compound & symmetry & functional & result \\
\hline
ScCr6Ge6 & Amm2 & r2SCAN & rms displacement at 298 K (Sc, a) 0.081 Å; rms displacement at 298 K (Sc, b) 0.098 Å; rms displacement at 298 K (Sc, c) 0.079 Å; rms displacement at 298 K (Cr, a) 0.067 Å; rms displacement at 298 K (Cr, b) 0.070 Å; rms displacement at 298 K (Cr, c) 0.072 Å \\
Li2TaNbO4 & P-6m2 & r2SCAN & rms displacement at 298 K (Li, c) 0.099 Å; rms displacement at 298 K (Li, perpendicular to c) 0.118 Å; rms displacement at 298 K (Ta, c) 0.047 Å; rms displacement at 298 K (Ta, perpendicular to c) 0.041 Å; rms displacement at 298 K (Nb, c) 0.049 Å; rms displacement at 298 K (Nb, perpendicular to c) 0.043 Å \\